Simulation summary

formula & symmetry & system & functional & remark & result \\
\hline
elementary step Ti(CH$_{3}$)Cl$_{3}$* → Ti(CH$_{2}$)Cl$_{3}$* + H* on C54-phase TiSi$_{2}$(111) (Si termination) with H pre-adsorbed at 17.6 per nm² & - & supercell area of 1.36 nm² & harmonic transition-state theory on r2SCAN+rVV10//rev-vdW-DF2 & the same calculation in rev-vdW-DF2 missed its lab check on clean surfaces' barriers; the layer has a lower arrangement that the search missed; the surface itself rearranges; the layer rearranges into a higher form than its reference, and a lower one may exist; the search may have missed a lower arrangement of the layer; may include a further rebuilding of the surface; may be too fast, as any rise to the separated fragments isn't counted & log10(s$_{r}$) at 300 °C, with s$_{r}$ the reactive sticking coefficient without blocking by the layer -12.4 \\
Zn-decorated (0001) Σ7 twist GB in HCP Ru & - & substituted for Ru, areal solute concentration 0.75 atoms/nm² & PBEsol + Landauer transport & the same calculation in r2SCAN missed its lab check on pure metals' clean boundaries; may not be converged & additional specific resistance due to the solute 0.047 fΩ m²; specific resistance 0.672 fΩ m²; mean electron reflection probability 53.0 %; Landauer conductance divided by cross-sectional area 0.7881 ×10¹⁵ S/m² \\
amorphous indium gallium zinc oxide with an atomic ratio of In:Ga:Zn = 1:1:4 & - & O atom (bonded to 1 In, 1 Ga and 1 Zn; 2.72 Å from the defect) at an O vacancy with one H 3.0 Å away (charge -1; as H on metal; the missing O was bonded to 1 In and 2 Zn; the metals nearest to the vacant site are In at 1.5 Å, Zn at 1.7 Å, Zn at 2.6 Å, Ga at 3.1 Å and Zn at 3.1 Å) & LAK on r2SCAN geometries & such values missed their lab check; a learned potential made the glass; metals trap two of the electrons, and in HSE06 such forms are almost never as stable as charge +1; the sign means little, as η is near 1 & ¹⁷O NMR quadrupolar coupling parameter C_Q 4.72 MHz \\
β-Ga2O3 & C2/m & Fe on Ga's site next to In on Ga's site, charge +1, spin 2, on the Ga site with 6 O at a mean 2.00 Å and the Ga site with 6 O at a mean 2.00 Å, about C1 symmetry, nucleus: O with 2 Ga at 1.84 Å and 1 Fe at 1.97 Å, 1.97 Å from the atom with the most spin & HSE06 & the ground state is unsure & integrated p spin density inside the atomic PAW sphere 0.113 electrons \\
amorphous In$_{2}$O$_{3}$ (a-In$_{2}$O$_{3}$) & - & In atom (bonded to 6 O at 2.07 to 2.52 Å), quenched sample no. 7, free of defects & r2SCAN & such values missed their lab check, which had only other elements; a learned potential made the glass; the sign means little, as η is near 1 & ¹¹⁵In NQCC (C_Q) 273 MHz; quadrupole asymmetry parameter η 0.99 \\
hydroxylated MgO(111) with 13.1 bridging OH groups per nm² & - & band of the bend of OH bonded to three Mg (the 2nd highest in wavenumber of 4 such; one mode per cell) at the reacting site after the step O-H* + Hf(NMe2)4 → O-Hf(NMe2)3* + HNMe2, 0.9 nm² surface cell & PBEsol & such values missed their lab check in r2SCAN+rVV10; the product may have lower forms & harmonic vibrational frequency 892 1/cm \\
clean ZnO(10$\bar{1}$0) (wurtzite) & - & reaction Ti(OiPr)4 → Ti(OiPr)3* + OiPr* (dissociative adsorption), 1.34 nm² supercell & HSE06-D3(BJ)//r2SCAN+rVV10 & r2SCAN+rVV10 missed its lab check on barriers; a lower path may exist; crowded by its periodic images & activation barrier relative to the adsorbed state 0.96 eV; TS energy vs. separated reactants -2.82 eV; reverse activation energy 0.12 eV \\
the reaction SiCl4* → SiCl3* + Cl* on Si-terminated TaSi2(10-12) precovered with 7.9 Cl per nm² & - & 1.53 nm² cell & harmonic transition-state theory on rev-vdW-DF2 & this method missed its lab check on clean surfaces' barriers; the surface itself rearranges; the layer rearranges into a lower form than its reference; the layer has a lower arrangement that the search missed; the barrier may be too high, as the path starts above the reactants' lowest state; counts from the reactant's rearranged layer; the top may be too high, as its layer is in a higher form than the reactant's; may include a further rebuilding of the surface; DFT didn't follow the whole path; may be too fast, as any rise to the separated fragments isn't counted & log10 k$_{f}$(200 °C) in s⁻¹ -11.1; log10 k$_{f}$(300 °C) in s⁻¹ -7.1; log10 k$_{f}$(400 °C) in s⁻¹ -4.3 \\
zinc-blende SiGe & - & Hg$_{Si}$, an ordered alloy, charge -1, spin 1/2, about Cs symmetry, nucleus: Ge with 3 Si at 2.36 to 2.39 Å and 1 Hg at 2.51 Å, 4.1 Å from the atom with the most spin, mean of 2 alike & r2SCAN on HSE06 geometries & sensitive to the k-mesh; the isotropic part lacks core polarization & isotropic ⁷³Ge hyperfine constant -3.71 MHz; ⁷³Ge anisotropic hf coupling A$_{aniso}$ (A∥ = A$_{iso}$ + 2A_aniso) -2.09 MHz \\
the reaction CHC(C)CC* → CCCC* + CH* on Al/Ru-terminated RuAl(110) & - & - & harmonic transition-state theory on r2SCAN+rVV10//rev-vdW-DF2 & the same calculation in rev-vdW-DF2 missed its lab check on barriers; the slab's lower magnetic state isn't used & log10 k$_{f}$(200 °C) in s⁻¹ 9.8; log10 k$_{f}$(300 °C) in s⁻¹ 10.5; log10 k$_{f}$(400 °C) in s⁻¹ 10.9; log10 k$_{b}$ (s⁻¹ per site, unit coverages) at 300 °C 0.7 \\
H interstitial in amorphous In-Ga-Mg-O (In:Ga:Mg = 1:1:1) & - & realization no. 4 of the 154-atom cell & HISS + transition-state theory with r2SCAN prefactors & a learned potential made the glass; the activation energy is too high, to judge by measurements on In-Ga-Zn oxides & defect diffusivity at 100 °C in charge state +1, as log10(D in cm²/s) -20.5; defect diffusivity at 200 °C in charge state +1, as log10(D in cm²/s) -16.3; defect diffusivity at 300 °C in charge state +1, as log10(D in cm²/s) -13.6; defect diffusivity at 400 °C in charge state +1, as log10(D in cm²/s) -11.6 \\
BAs:Be (F-43m, [Be] = 2.3×10²¹ cm⁻³, 6.25% of the B sublattice) & - & periodic neutral impurities, r2SCAN lattice of the undoped host, spin-orbit coupling neglected & TASK on r2SCAN geometries & not checked against measurements & valence-band shift ΔE$_{v}$ relative to the undoped crystal, aligned at the host cores 0.231 eV; remaining spectral weight at the top of the valence band 95 %; Be share of the VB edge 3.3 %; E$_{C}$(doped) − E$_{C}$(undoped) with the host cores aligned 0.166 eV; CBM spectral weight 97 %; fraction of the conduction band edge state on beryllium 1.6 % \\